Formula; Symmetry; Case; Functional; Result
trigonal MgPb₂S₂Se; P3m1; -; DFT-HSE06; "calculated widest gap near the Fermi level 0.978 eV; calculated gap between filled and empty levels 0.978 eV"
TlMo2O2Cl7; P-1; Sc substituting for Mo (5-fold site), 1 in 8; DFT-HSE06; "calculated widest gap near the Fermi level 1.075 eV; calculated gap between filled and empty levels 0.107 eV; net spin moment of the cell 5 μB"